We ran PBEsol on the (110) surface plane of D03 Fe3Si (t_film = 5.9 Å) and found that its magnetic moment is 1.50 μB per atom. We ran HSE06@PBE on the (010) surface plane of ordered AlP0.6As0.4 (Imm2, no. 44) (t_film = 9.8 Å) and found that its electron affinity (EA) is 4.43 eV. We ran PBE on Zr5C2N3 (C2/m, no. 12) (remark: doubtful: it includes the strain energy of another functional's geometry) and found that its ΔHf is -1.52 eV per atom. When a two-dimensional structure of 1T-HfSe2 (P-3m1, no. 164) (4L) is calculated with PBE, the ionisation energy is 5.43 eV. When As_Te (site 8 of 8) in SnMo2WTe8 (Pm, no. 6) (1 of 16 replaced) is calculated with r2SCAN+D3(BJ), the electronic DOS in a window of about ±0.4 eV centered on the Fermi energy is 0.425 states/eV per atom. When Se substituting for As (6-fold site) in a sheet of As2Te3 (1 in 12) is calculated with LAK, the workfunction is 3.99 eV. When the (001) surface plane of B20 RuGe (P213, no. 198) (t_film = 9.7 Å) is calculated with MACE-MPA-0 (machine-learned potential), the surface energy per unit area is 1.63 J/m2. We ran PBEsol on P_Si in Si4C3Ge (P-43m, no. 215) (1 of 32 replaced) and found that its electronic DOS in a window of about ±0.4 eV centered on the Fermi energy is 0.075 states/eV per atom.